Simulation summary

Ca2Lu3GaSi2O12 (I41/acd); HSE06; calculated smallest direct gap: 5.46 eV
AlB4C6N2 (Amm2); HSE06; calculated smallest direct gap: 1.27 eV
N6P3Sb (P-43m); HSE06; calculated smallest direct gap: 4.20 eV; calculated E_g^SOC: 4.11 eV
ordered Ba0.25Sr0.75Te0.5Se0.5 (R-3m); HSE06; calculated smallest direct gap: 2.52 eV
B2BiO6Sc (R-3); HSE06; calculated smallest direct gap: 5.31 eV; calculated E_g^SOC: 4.26 eV
KHf2N3 (P-3m1); HSE06; calculated smallest direct gap: 3.56 eV
Bi2O13V4 (Cmc21); HSE06; calculated smallest direct gap: 2.49 eV; calculated E_g^SOC: 2.35 eV
Al5CuS8 (P4332), no spin; r2SCAN+rVV10; calculated smallest direct gap: 0.82 eV
AgIn2O4Rb (P-3m1); HSE06; calculated smallest direct gap: 2.91 eV; calculated E_g^SOC: 1.99 eV
BLuMg2O5 (Pbam); HSE06; calculated smallest direct gap: 6.25 eV
Ga3O5Rb (R-3c); HSE06; calculated smallest direct gap: 4.62 eV; calculated E_g^SOC: 4.59 eV
BaCu2TiS4 (Ama2); HSE06; calculated smallest direct gap: 2.44 eV; calculated E_g^SOC: 2.36 eV
As2Ca4Te3Zn2 (P-3m1); HSE06; calculated smallest direct gap: 1.09 eV
Ba2ScInTeSe4 (Cmc21); HSE06; calculated smallest direct gap: 1.40 eV; calculated E_g^SOC: 1.29 eV
InS2Y (R-3m); HSE06; calculated smallest direct gap: 2.79 eV; calculated density: 4.31 g/cc
MoO6Te (Pc); HSE06; calculated smallest direct gap: 3.08 eV
Li5N3Zn2 (R-3m); HSE06; calculated smallest direct gap: 1.89 eV
Gd4Hf2NiO12 (P1); HSE06; calculated smallest direct gap: 2.64 eV
AlGdO3 (Pnma); HSE06; calculated smallest direct gap: 5.27 eV; vs observed: AlGdO3 (orthorhombic, Pnma): band gap = 6.7 eV (film, IPE and XPS)
B3O8Tc (P212121); HSE06; calculated smallest direct gap: 3.96 eV
ordered In0.5Al0.5Sb0.25As0.75 (C2); HSE06; calculated smallest direct gap: 1.27 eV; calculated E_g^SOC: 1.15 eV
CsLiZnAl2Te5 (P2221); HSE06+D3; calculated smallest direct gap: 2.20 eV; calculated E_g^SOC: 2.05 eV; calculated density: 4.89 g/cc; E_hull (compound itself excluded from the hull): 37 meV per atom
NdSe2Tl (R-3m); HSE06 (remark: 4f levels left out); calculated smallest direct gap: 2.48 eV; calculated E_g^SOC: 1.74 eV
ordered RbCuTe0.5S0.5 (P21/m); HSE06; calculated smallest direct gap: 2.68 eV